Calculated properties

Formula & System & Method & Remark & Result \\
\hline
w-Al$_{0.67}$Sc$_{0.33}$N(0001) capacitor (Ni(111) electrodes, shorted, V = 0) & single-domain ordered-alloy slab with 8 cation planes, minority cations forming zigzag chains, fcc nickel strained to fit the slab, atomically abrupt interfaces & PBEsol with a finer k-mesh on r2SCAN+rVV10 geometries & the same calculation in HSE06 missed its lab check & electron Schottky barrier height with polarization pointing away from the interface 1.28 eV; electron barrier Φ$_{e}$ at the interface with positive bound polarization charge 1.39 eV; Φ$_{p}$ (P pointing away from the interface) 1.53 eV; hole barrier height for polarization directed toward the interface 1.41 eV \\
shorted capacitor of tetragonal (P42/nmc) HfO2 (100) between RuAl(110) electrodes & 8 cation planes thick, clamped to the polar phase's lattice, pseudocubic indices, fourfold axis in the plane along the polar phase's long axis, CsCl-type RuAl strained to fit the film, abrupt single-domain model & PBEsol on r2SCAN+rVV10 geometries & the same calculation in HSE06 missed its lab check; the film's middle turned polar & two-interface average electron barrier Φ$_{e}$ 1.25 eV; (Φ$_{p}$,top + Φ$_{p}$,bottom)/2 3.09 eV \\
tetragonal KNbO$_{3}$(001) thin film (space group P4mm) with vanadium (001) top and bottom electrodes shorted together & 16 cation planes thick, ending in NbO2 below and KO above, bcc V strained to fit the film, abrupt single-domain model, polarized away from the top interface, reached by spontaneous reversal from the opposite polarity & spin-polarized r2SCAN+rVV10 on geometries relaxed without spin & the same calculation in HSE06 missed its lab check; the electrode is strained by up to 5.8%; sensitive to the k-mesh; carriers spilled into the film in r2SCAN+rVV10, so barriers and fields reflect a pinned band edge, not the interface & electron Schottky barrier height with polarization pointing away from the interface -0.38 eV; electron barrier Φ$_{e}$ at the interface with positive bound polarization charge -0.23 eV; Φ$_{p}$ (P pointing away from the interface) 2.36 eV; hole barrier height for polarization directed toward the interface 2.21 eV \\
w-Al$_{0.67}$Sc$_{0.33}$N(0001) capacitor (Pt(111) electrodes, shorted, V = 0) & 8 cation planes, ordered alloy with zigzag chains of the minority cation, fcc Pt strained to the film, abrupt single-domain model, first metal plane of the top electrode replaced by Ta, polarization pointing away from the top interface & LDA on r2SCAN+rVV10 geometries & the same calculation in HSE06 missed its lab check; an electrode reconstructed & electron Schottky barrier height with polarization pointing away from the interface 0.56 eV; electron barrier Φ$_{e}$ at the interface with positive bound polarization charge 1.89 eV; Φ$_{p}$ (P pointing away from the interface) 2.31 eV; hole barrier height for polarization directed toward the interface 0.98 eV \\
(001)-oriented SrNbO$_{3}$/P4mm-KNbO$_{3}$/SrNbO$_{3}$ heterostructure with NbO$_{2}$-terminated electrodes under short-circuit boundary conditions & 17 cation planes thick, ending in KO, cubic perovskite SrNbO3 strained to fit the film, started as one domain, polarity named as it started & LDA on r2SCAN+rVV10 geometries & the same calculation in HSE06 missed its lab check; the film split into two opposed domains, so its polarization and field are only means; sensitive to the k-mesh; carriers spilled into the film in r2SCAN+rVV10, so barriers and fields reflect a pinned band edge, not the interface; rough, as the potential in the film isn't linear & electron Schottky barrier height with polarization pointing away from the interface -0.49 eV; electron barrier Φ$_{e}$ at the interface with positive bound polarization charge -0.49 eV; Φ$_{p}$ (P pointing away from the interface) 1.98 eV; hole barrier height for polarization directed toward the interface 1.97 eV \\
tetragonal PbZr$_{0.5}$Ti$_{0.5}$O$_{3}$(001) thin film (space group P4mm) with chromium (001) top and bottom electrodes shorted together & 16 cation planes thick, ending in (Zr,Ti)O2 below and PbO above, ordered alloy, bcc Cr strained to fit the film, abrupt single-domain model, polarized away from the top interface & r2SCAN+rVV10 & the same calculation in HSE06 missed its lab check; sensitive to spin; carriers spilled into the film in r2SCAN+rVV10, so barriers and fields reflect a pinned band edge, not the interface; electrons in the film probably pin an interface's barrier & electron Schottky barrier height with polarization pointing away from the interface 0.15 eV; electron barrier Φ$_{e}$ at the interface with positive bound polarization charge -0.06 eV; Φ$_{p}$ (P pointing away from the interface) 2.65 eV; hole barrier height for polarization directed toward the interface 2.87 eV \\
W/o-Hf$_{0.5}$Zr$_{0.5}$O$_{2}$/W stack in short circuit ((001)-oriented Pca2_1 film, (110)-oriented metal) & 8 cation planes thick, ordered alloy, bcc W strained to fit the film, abrupt single-domain model, polarization relative to cubic fluorite, Mo replacing the metal in the top electrode's first plane, P pointing toward the top interface & PBEsol on r2SCAN+rVV10 geometries & the same calculation in HSE06 missed its lab check & electron Schottky barrier height with polarization pointing away from the interface 1.27 eV; electron barrier Φ$_{e}$ at the interface with positive bound polarization charge 1.37 eV; Φ$_{p}$ (P pointing away from the interface) 2.79 eV; hole barrier height for polarization directed toward the interface 2.68 eV \\
ferroelectric orthorhombic (Pca2_1) ZrO$_{2}$(001) sandwiched between short-circuited Ni-terminated NiSi$_{2}$(001) electrodes & thickness = 8 cation planes, misfit strain applied to the fluorite-type NiSi$_{2}$ electrodes, abrupt interfaces and a single domain assumed, polarization w.r.t. nonpolar cubic fluorite & RPBE on r2SCAN+rVV10 geometries & the same calculation in HSE06 missed its lab check; the electrode is strained by up to 5.8% & electron barrier Φ$_{e}$ at the interface with positive bound polarization charge 2.52 eV; hole barrier height for polarization directed toward the interface 1.39 eV \\